crystal  symmetry  system  method  computed E$_g$ (direct) [eV]
monoclinic Si$_5$H$_{10}$N$_2$Te$_2$  C2/c  6 GPa  sX-LDA  2.328